Task: estimate the GFN1-xTB (tight binding) result for Nb2S3Se (space group P3m1) (+1% isotropic strain within the (0001) plane).
Answer: N(E) within ~0.2 eV of EF 1.520 states/eV per atom, strain energy per atom 1.454 meV per atom and average in-plane stress (tensile positive) 1.145 GPa

Q: What does PBE+D3(BJ) give for Os2Se3Te (space group P3m1)?
A: The N(E) within ~0.2 eV of EF is 0.735 states/eV per atom.

Q: What does PBE give for Fe2CoNi (space group Pmmm)?
A: The N(E) within ~0.2 eV of EF is 1.159 states/eV per atom, the avg. Fermi velocity vF is 2.767 10⁵ m/s, the electron spin polarization in an energy window around EF is -5.55 % and the largest atomic spin magnetic moment is 2.284 Bohr magnetons.

Task: estimate the PBEsol result for TiSi2C2Sn (space group Imm2).
Answer: N(E) within ~0.2 eV of EF 0.499 states/eV per atom, electron spin polarization in an energy window around EF -6.35 % and largest atomic spin magnetic moment 0.641 Bohr magnetons